DFT results

Al$_5$InN$_5$As (space group P3m1), silicon dopant on an indium site ($\mathrm{Si_{In}}$), 1 in 4 | PBEsol | a-axis length: 3.156 angstrom | unit-cell parameter c: 17.57 angstrom | doped-site bond distance d$_{avg}$, averaged over the 4 nearest neighbours: 1.767 angstrom | ΔV/V (per-atom volumes): -1.283 %
Mg2HfIn (space group P4/mmm) | OFR2 | electronic DOS in a window of about ±0.4 eV centered on the Fermi energy: 0.443 states/eV per atom
LiGaO2 (space group I-42d), (110) surface, 7.9 Å film | MACE-MPA-0 (machine-learned potential) | surface energy: 1.20 J/m²
GaZnFe$_4$ (space group C2/m), (1 1 0) surface plane, 3.5 Å film | HSE06 | electronic DOS in a window of about ±0.2 eV centered on the Fermi energy: 0.262 states/eV per atom | spin polarization near the Fermi level: 48.41 %
SrSiH$_6$ (space group R$\bar{3}$m) | PBEsol+D3 | volume: 9.2 Å³/atom
RhTi$_2$ (space group I4/mmm) | PET-OMat-S (machine-learned potential) | volume: 15.4 Å³/atom
RhLaMgSi$_2$ (space group I$\bar{4}$m2) | PET-OMat-S (machine-learned potential) | minimum optical phonon frequency ω$_{min}$ at the Γ point (imaginary modes negative): 117.1 cm⁻¹
ordered ZrBr$_{0.5}$Cl$_{2.5}$ (space group Amm2), sulfur dopant on a bromine site ($\mathrm{S_{Br}}$), 1 in 4 | vdW-DF-cx | computed maximum gap around the Fermi energy: 0.340 eV
Cd$_2$MgSe$_3$ (space group Cm), neutral native cadmium interstitial ($\mathrm{Cd_{i}}$), 24-atom cell, from the pure elements | PBEsol (remark: doubtful: it relaxed to a cell whose proportions differ from the given one's by over 8%) | ΔE$_f$: 2.35 eV
Ga$_2$Au$_8$Sc (space group P$\bar{1}$), (0 1 0) surface plane, 9.8 Å film | HSE06 | electronic DOS in a window of about ±0.2 eV centered on the Fermi energy: 0.253 states/eV per atom
Ca5Ag (space group C2/m), (100) surface, 12.1 Å film | PET-MAD-S 1.6 (machine-learned potential) | surface energy: 0.53 J/m²
Sn$_2$AgPd$_2$ (space group P$\bar{3}$m1) | MGGAC | electronic DOS in a window of about ±0.4 eV centered on the Fermi energy: 0.304 states/eV per atom